Simulation summary

formula	symmetry	system	method	remark	result
RhAgCuAl$_{5}$	P3m1	-	PBEsol	-	density of electronic states g(E) within roughly 0.2 eV on either side of the Fermi level 0.339 states/eV per atom
Ti$_{7}$Ru	I4/mmm	-	r2SCAN	-	density of electronic states g(E) within roughly 0.2 eV on either side of the Fermi level 1.567 states/eV per atom
LaPtGeSi	Cmcm	-	r2SCAN+SOC	-	density of electronic states g(E) within roughly 0.2 eV on either side of the Fermi level 0.327 states/eV per atom
Mg$_{2}$AgO$_{6}$Cl	R3	-	SCAN	-	density of electronic states g(E) within roughly 0.2 eV on either side of the Fermi level 0.934 states/eV per atom
YIr2B2	Fddd	-	v2-sregTM	-	density of electronic states g(E) within roughly 0.2 eV on either side of the Fermi level 0.465 states/eV per atom
AuVSe$_{2}$	R-3m	external pressure of 15 GPa	r2SCAN	-	density of electronic states g(E) within roughly 0.2 eV on either side of the Fermi level 0.360 states/eV per atom; mean Fermi speed 4.102 10⁵ m/s
Zn$_{3}$GeS$_{2}$Se$_{2}$	Cmmm	-	PBEsol	-	density of electronic states g(E) within roughly 0.2 eV on either side of the Fermi level 0.126 states/eV per atom; isotropic shear modulus μ (Hill approximation) 43.22 GPa; Young's modulus E in the Hill approximation 110.7 GPa; isotropic Poisson ratio (VRH) 0.280; v$_{L}$ (polycrystal) 4.978 km/s; speed of sound (shear waves, polycrystal) 2.750 km/s
Rh3Zn	Imm2	+0.75% biaxial strain in the (100) plane	r2SCAN	-	density of electronic states g(E) within roughly 0.2 eV on either side of the Fermi level 0.694 states/eV per atom; mean Fermi speed 4.251 10⁵ m/s; strain energy per atom 2.014 meV atom⁻¹; half-trace of the in-plane stress tensor (compression negative) 3.274 GPa
Co2Ni2GeSi	P4mm	-	WC	-	density of electronic states g(E) within roughly 0.2 eV on either side of the Fermi level 1.166 states/eV per atom; spin polarisation near the Fermi level -37.73 %; max. atomic spin moment m$_{s}$ 0.367 Bohr magnetons
Os$_{4}$Rh$_{5}$	I4/mmm	-	LDA (VWN)	-	density of electronic states g(E) within roughly 0.2 eV on either side of the Fermi level 0.823 states/eV per atom
AlBPSb	Pm	-3% (001) biaxial strain	HSE06	-	density of electronic states g(E) within roughly 0.2 eV on either side of the Fermi level 0.130 states/eV per atom
RhCu$_{5}$Ir$_{3}$	Imm2	-	r2SCAN	-	density of electronic states g(E) within roughly 0.2 eV on either side of the Fermi level 1.027 states/eV per atom
Au4Mn2Li3	C2/m	-	HSE06	-	density of electronic states g(E) within roughly 0.2 eV on either side of the Fermi level 0.290 states/eV per atom; spin polarisation near the Fermi level -22.49 %; max. atomic spin moment m$_{s}$ 4.521 Bohr magnetons
Ru$_{5}$Mo$_{3}$	P4/mmm	-	AM05	doubtful	density of electronic states g(E) within roughly 0.2 eV on either side of the Fermi level 1.133 states/eV per atom
Na$_{2}$Zn$_{7}$Al	P-4m2	-	HSE06	-	density of electronic states g(E) within roughly 0.2 eV on either side of the Fermi level 0.390 states/eV per atom
IrCo$_{5}$Ag$_{2}$	Amm2	[001] axis strained uniaxially by +0.5%	r2SCAN	-	density of electronic states g(E) within roughly 0.2 eV on either side of the Fermi level 0.695 states/eV per atom; spin polarisation near the Fermi level -64.16 %; max. atomic spin moment m$_{s}$ 2.108 Bohr magnetons; strain energy per atom 0.145 meV atom⁻¹; stress along the uniaxial loading direction (positive for tension) 0.736 GPa
Hf$_{5}$WCo$_{4}$	P4/mmm	-	HSE06	-	density of electronic states g(E) within roughly 0.2 eV on either side of the Fermi level 0.443 states/eV per atom; spin polarisation near the Fermi level 31.90 %; max. atomic spin moment m$_{s}$ 1.684 Bohr magnetons
Sn$_{7}$Te	Fm-3m	-	LDA	-	density of electronic states g(E) within roughly 0.2 eV on either side of the Fermi level 0.665 states/eV per atom
Fe$_{3}$Co$_{3}$Pd$_{4}$	P3m1	-	PBEsol	-	density of electronic states g(E) within roughly 0.2 eV on either side of the Fermi level 1.045 states/eV per atom; spin polarisation near the Fermi level -52.95 %; max. atomic spin moment m$_{s}$ 2.800 Bohr magnetons
CuAl$_{2}$Se$_{4}$	R-3m	-	r2SCAN+D3(BJ)	doubtful	density of electronic states g(E) within roughly 0.2 eV on either side of the Fermi level 0.336 states/eV per atom
BaAg$_{2}$Pd	Cmcm	+0.8% (100) biaxial strain	SG4	-	density of electronic states g(E) within roughly 0.2 eV on either side of the Fermi level 0.379 states/eV per atom; strain energy per atom 0.363 meV atom⁻¹; half-trace of the in-plane stress tensor (compression negative) 0.443 GPa
CeNi	Cmcm	-	r2SCAN+rVV10	-	density of electronic states g(E) within roughly 0.2 eV on either side of the Fermi level 2.047 states/eV per atom; mean Fermi speed 1.639 10⁵ m/s
SrCaPd$_{2}$Sn$_{4}$Si$_{2}$	C2	-	r2SCAN	-	density of electronic states g(E) within roughly 0.2 eV on either side of the Fermi level 0.333 states/eV per atom
anti-rutile dititanium nitride	-	under +1.5% shear between [110] and [001]	HSE06	-	density of electronic states g(E) within roughly 0.2 eV on either side of the Fermi level 0.356 states/eV per atom; strain energy per atom 1.437 meV atom⁻¹; tangential stress 2.527 GPa